DFT results

Task: estimate the SevenNet-0+D3(BJ) (machine-learned potential) result for SrCaPd2O6 (Amm2) (remark: doubtful: it relaxed to a cell whose proportions differ from the given one's by over 8%).
Answer: polycrystalline shear wave velocity 3.145 km/s and θ_D^el 459.4 K